Pr$_3$Ge$_2$Si$_2$ (space group Immm) by DFT (r2SCAN) => shear modulus 52 GPa, Young's modulus 128 GPa